According to r2SCAN on HSE06 geometries, the cobalt interstitial (Coᵢ) in monoclinic hafnium dioxide (P2₁/c, No. 14) (charge +3, spin 1, about Ci symmetry, nucleus: O with 1 Co at 1.82 Å and 3 Hf at 2.18 to 2.24 Å, 1.82 Å from the atom with the most spin, mean of 2 alike) has a ¹⁷O quadrupole coupling constant of -4.52 MHz and a net unpaired spin inside the atomic Voronoi polyhedron of 0.042 electrons. According to HSE06-D3//r2SCAN+rVV10, adsorbed SiH₂ on a fluorinated α-Al₂O₃ (0001) surface carrying 15.3 bridging F atoms per nm² (coverage 0.73 per nm², reacted: SiH2F (with F from the surface, on Al)) (remark: not checked against measurements; other products may be lower) has an E_ads for reactive adsorption from the gas phase (negative if exothermic) of -0.74 eV. At the rev-vdW-DF2//r2SCAN+rVV10 level, HCl on beta-Si₃N₄ (10-10) having 4.5 NH₂/nm² plus 4.5 NH/nm² (intact molecule, surface coverage 0.76 nm^-2) (remark: not checked against measurements; at best metastable, as a reacted form is lower in r2SCAN+rVV10) shows an Ead (negative values indicate attraction to the surface) of -0.21 eV. According to transition-state theory on rev-vdW-DF2//r2SCAN+rVV10, the reaction [C4H9S]* + W(CO)6 → [C4H9S]W(CO)5* + CO at a full inhibitor layer of butanethiol (bound by BuSH → C4H9S* + ½ H2; 5.6 per nm²), less one molecule per cell, on clean TiN(100) surface (1.78 nm² supercell, gas pressure 10 Pa) (remark: not checked against measurements; a higher saddle may lie on the way; a structure isn't fully relaxed; an unconfirmed saddle; the reference layer relaxed to a lower form; with estimated vibrations) has an Arrhenius activation energy for reaction from the adsorbed state (250 °C) of 3.18 eV and a common logarithm of the forward reaction rate coefficient (per second, from the adsorbed state) at 250 °C of -19.8. According to r2SCAN+rVV10, one Sc atom on a substrate-free GaS single layer with an isolated S vacancy in the uppermost S plane (at the site where it settles coming from above) (remark: this method missed its lab check) has a z (mid-plane of the sheet = 0) of 2.99 Å. At the harmonic transition-state theory on rev-vdW-DF2 level, the reaction CH3C(CH3)CHC(CH3)CH3* → Hdmpd* + H* on Ru(10-11) (Hdmpd: 2,4-dimethyl-1,3-pentadiene) (remark: this method missed its lab check on barriers) shows a log10 of the forward rate coefficient in s⁻¹ at 200 °C of 12.2, a log10 of the forward rate coefficient in s⁻¹ at 300 °C of 12.5, a log10 of the forward rate coefficient in s⁻¹ at 400 °C of 12.7 and a base-10 logarithm of the per-site reverse rate constant in s⁻¹ at 300 °C and unit coverages of 5.0. At the rev-vdW-DF2 level, N_Co in FM Co(0001) (site depth 4.0 Å) (N does not stay on-site when relaxed) shows a vertical offset of N above the highest atoms of the clean substrate of -4.86 Å, an off-site displacement of N of 1.62 Å, a nearest-neighbor N–Co distance of 1.81 Å, an AIM atomic charge q_N of -0.96 e, a change in the slab's magnetic moment of -3.2 μB and a maximal displacement magnitude among host atoms of 0.11 Å. At the r²SCAN level, the Σ3 (111)[1-10] symmetric tilt grain boundary in bcc Mo (tensile test perpendicular to the GB plane at 0 K with fixed in-plane lattice parameters, 30-site bicrystal 4.5 Å wide at its narrowest, GBs 14 Å apart, E_cut = 520 eV) shows a mean lateral stress (at the highest normal stress, tension positive) of 25.9 GPa and a shear stress on the boundary plane (at the highest normal stress) of 0.0 GPa.